DFT results

wurtzite GaN (space group P6$_{3}$mc, #186), fluorine interstitial, charge state +1; DFT (r2SCAN); net Bader charge of one gallium atom located 3.4 Å from the centre of the defect 1.63 e; net Bader charge of one nitrogen atom located 4.3 Å from the centre of the defect -1.65 e